Calculated properties

compound	space group	system	method	remark	smallest-magnitude principal value of the ⁹¹Zr hyperfine tensor [MHz]	⁹¹Zr principal hyperfine coupling constant of intermediate magnitude [MHz]	largest-magnitude principal value of the ⁹¹Zr hyperfine tensor [MHz]
ZrSiO4	I41/amd	vacancy of O next to a vacancy of O, charge -3, spin 1/2, about C1 symmetry, nucleus: Zr with 6 O at 2.13 to 2.72 Å and 1 Zr at 3.09 Å, 3.09 Å from the atom with the most spin	HSE06	hardly checked against measurements for such a metal; much of the isotropic part may be the PAW potential's error; the isotropic part is numerically unsure by about 3 MHz; the orbital term is left out, and may be large; the isotropic part lacks core polarization	-22.0	-26.8	-53.1
monoclinic ZrO₂	#14	defect pair of zirconium-site titanium and an oxygen interstitial (Ti_Zr–Oᵢ), charge +1, spin 1/2, about C1 symmetry, nucleus: Zr with 8 O at 2.05 to 2.78 Å, 2.78 Å from the atom with the most spin	HSE06	the isotropic part is numerically unsure by about 3 MHz; the isotropic part lacks core polarization	-0.63	-1.55	-6.05
wurtzite AlN	#186	defect pair of aluminum-site zinc and aluminum-site zirconium (ZnAl–ZrAl), charge +1, spin 1/2, about Cs symmetry, nucleus: Zr with 5 N at 2.03 to 2.93 Å, part of the defect, 4.98 Å from the atom with the most spin	HSE06	the isotropic part is numerically unsure by about 3 MHz; the isotropic part lacks core polarization	-8.40	-8.50	-12.1